Simulation summary

Task: estimate the DD-PBE0 on HSE06 geometries result for a vacant In site (VIn) in bixbyite indium oxide (space group Ia-3) (q = +1, S = 1, 6-coordinate In site, mean In–O distance 2.19 Å, near-C1 symmetry) (remark: a lower, rearranged state exists; the state is in doubt).
Answer: N↑ − N↓ summed over all In atoms -0.02 electrons and N↑ − N↓ summed over all O atoms 2.02 electrons